{"formula": "one W atom on free-standing monolayer h-BN with a six-atom hole (one ring) whose 6 rim atoms each carry one H", "xc": "r2SCAN+rVV10", "remark": "not checked against measurements; the top is a crossing of two electronic states; a trap on the path costs more to leave; assumes that the spin changes freely", "through-plane migration barrier across the sheet from the landing site [eV]": 0.28}
{"formula": "one titanium atom on free-standing monolayer 1H-WSe2 with a vacancy of one tungsten and all its six selenium neighbours", "xc": "RPBE on r2SCAN+rVV10 geometries", "remark": "not checked against measurements; may not be converged; the empty opening is metastable; leaving the opening costs more", "through-plane migration barrier across the sheet from the landing site [eV]": 0.19}